Computed values

Within DFT-r2SCAN, Ba3Sr [Cmcm] is found to have a Ba 5p electron count per atom (filled states) of 6.0 and a mean energy of the filled barium 5p states measured from the Fermi level of -14.66 eV.
Y3Ir4Sn4 [Immm] was studied in DFT-r2SCAN, where its Sn 5p electron count per atom (filled states) equals 2.8 and its mean energy of the filled tin 5p states measured from the Fermi level equals -3.42 eV.